## freestanding HfO2 membrane with (100) faces and 5 cation layers, derived from the monoclinic P21/c polymorph, nothing adsorbed on either face
HSE06 on r2SCAN+rVV10 geometries results
remark: not checked against measurements
surface energy (mean of both faces): 2.04 J/m²
energy relative to the bulk monoclinic (P21/c) phase: 691.8 meV per cation
magnitude of the difference between its faces' vacuum levels: 0.28 eV

## slab model of the orthorhombic Pca21 ZrO2 (110) surface (free-standing, 8 cation layers), polar axis: c, adsorbed NH3: 3 per face, cell area: 37 Å²
LDA on r2SCAN+rVV10 geometries results
remark: not checked against measurements
surface energy (mean of both faces, relative to the crystal and free NH3 at 0 K): -0.02 J/m²
energy relative to the bulk monoclinic (P21/c) phase and free NH3 at 0 K: 35.6 meV per cation
energy of the crystal that it was cut from relative to the bulk monoclinic (P21/c) phase: 40.1 meV per cation
energy change from the bare film (per NH3 taken up, negative if favorable): -1.344 eV